Calculations on a Ba substitutional on C in 3C-SiC (charge state +4, free-carrier scattering neglected) with PBEsol (partly with r²SCAN force constants) + T-matrix and Boltzmann transport (remark: the same calculation in r2SCAN missed its lab check on dopants that give free carriers; the defect's scattering is probably a little low; from a small supercell, whose images affect the defect strongly) yield a κ_lat(300 K) at a defect concentration of 1×10¹⁷ cm⁻³ of 477 W m⁻¹ K⁻¹, a lattice thermal conductivity κ_L (300 K, 1e18 defects/cm³) of 455 W m⁻¹ K⁻¹, a lattice thermal conductivity at 300 K for a defect concentration of 1 × 10¹⁹ cm⁻³ of 348 W m⁻¹ K⁻¹ and a phononic thermal conductivity at 300 K with 1 × 10²⁰ defects per cubic centimeter of 137 W m⁻¹ K⁻¹.